crystal	space group	system	method	remark	migration volume (positive if pressure raises the barrier) [Å³]	strain derivative of the migration barrier for biaxial strain in the (001) plane (tensile positive) [meV/%]	strain sensitivity of the diffusion (migration) barrier, ∂E_m/∂ε, uniaxial stress along [100], tension positive [meV/%]
monoclinic hafnium oxide	P2_1/c, monoclinic	Be hopping between interstitial positions, path: the lowest for long-range travel along one line, charge +2	HSE06	a rival form or path lies close; not checked against measurements	2.6	6	-27